| Formula | Symmetry | System | Functional | Remark | Result |
|---|---|---|---|---|---|
| α-quartz SiO2 | P3221 | C on O's site, net spin 2 μB at charge 0 and 1 μB at charge -1 | r2SCAN | such barriers missed their lab check, and real ones can be far lower | Marcus capture barrier (electron capture at charge 0) 0.25 eV; classical capture barrier from the configuration-coordinate curves (hole capture at charge -1) 1.87 eV; Marcus capture barrier (hole capture at charge -1) 1.72 eV |
| gas-phase dissociative electron attachment e⁻ + WCl5(OMe2) → WCl4(OMe2) + Cl⁻ | - | - | r²SCAN-D4//ωB97X-D3(BJ) | not checked against measurements | thermochemical threshold energy at 0 K -0.60 eV |